Sn3HfS6Te2 in P3m1, no. 156 was studied in r2SCAN-L (remark: doubtful: it includes the strain energy of another functional's geometry), where its ΔEf equals -0.63 eV per atom.
HfCdCu2Se4 in Aem2, no. 39 was studied in GGA-PBEsol, where its ΔEf equals -0.48 eV per atom.
Within r²SCAN, Hg2Pb3Te5 in R-3m, no. 166 is found to have a ΔEf of -0.29 eV per atom.
Within GGA-PBEsol, PbBaGe2O6 in Fm-3m, no. 225 is found to have a ΔEf of -1.82 eV per atom.